Simulation summary

crystal; symmetry; case; functional; remark; result
gaseous PbF; -; name: lead monofluoride; ωB97X-D3(BJ); -; "zero-point vibrational energy (ZPVE) 0.033 eV; harmonic frequency ωe 525 1/cm"
gaseous BH3(AsH3); -; name: (arsine)trihydridoboron; r2SCAN-D4//ωB97X-D3(BJ); not checked against measurements; "vertical ionisation energy (VIE) 10.96 eV; adiabatic IE 9.34 eV; EA_ad (anion is a loosely bound fragment complex) 0.58 eV; vertical detachment energy of the anion (weakly bound fragments) 2.66 eV"
InP; F4̄3m, #216; shear plane (001), shear direction [100], remaining stresses zero; GGA-PBEsol; -; "true shear stress τ at γ = 1.4% 0.60 GPa; true shear stress τ at γ = 3.5% 1.51 GPa; true shear stress τ at γ = 7% 3.01 GPa; true shear stress τ at γ = 10.5% 4.48 GPa; true shear stress τ at γ = 14% 5.92 GPa; true shear stress τ at γ = 17.5% 7.29 GPa"
ZB AlN containing 16.7% antimony (cation basis); -; cell and ions relaxed to zero stress, single Al₄₀Sb₈N₄₈ SQS cell; HSE06 on r2SCAN+rVV10 geometries; not checked against measurements; "valence band top measured from that of the wurtzite phase, using anion alignment -0.03 eV; CBM relative to wurtzite CBM (aligned at the anions) 0.21 eV"
reaction Mo(N(CH3)2)4* → Mo(CH3NCH2)(N(CH3)2)3* + H* on Si-terminated tetragonal MoSi2(112) precovered with 15.7 Si per nm²; -; in-plane cell area 1.65 nm²; r2SCAN+rVV10//rev-vdW-DF2; "the same calculation in rev-vdW-DF2 missed its lab check on clean surfaces' barriers; the surface itself rearranges; the layer rearranges into a lower form than its reference; an adsorbed state may be short-lived; the barrier may be too high, as the path starts above the reactants' lowest state; the search may have missed a lower arrangement of the layer; the layer is metastable"; transition-state energy relative to the adsorbed reactant 1.37 eV
amorphous 2:1:3 indium-gallium-zinc oxide; -; "O atom (bonded to 1 Ga and 3 Zn; 3.26 Å from the defect) at interstitial H (charge -1; as H on metal; nearest metals Zn at 1.6 Å, Zn at 1.7 Å, In at 2.9 Å, In at 3.1 Å and Zn at 3.3 Å)"; HSE06 on r2SCAN geometries; "such values missed their lab check; a learned potential made the glass; usually not the lowest form at this charge"; NQCC C_Q for ¹⁷O 1.72 MHz
beta-Si₃N₄; -; point defect Irᵢ, total spin moment of 0 μB in the -1 charge state and 1 μB in the -2 charge state; HSE; "one charge is never the lowest (negative U); from an extrapolated curve; such barriers missed their lab check, and real ones can be far lower"; "Marcus electron-capture barrier, q = -1 0.09 eV; Marcus barrier for valence-band hole capture by the -2 charge state 1.82 eV"
bare Ru(0001); -; "reaction BuNH2 → C4H10N* + H* (by C-H scission; BuNH2 = butylamine), 1.01 nm² cell"; r2SCAN+rVV10; -; "q_Bader of the reacting Ru atom at the transition state 0.08 e; q_Bader of the reacting C atom at the transition state -0.14 e; q_Bader of the reacting H atom at the transition state -0.06 e"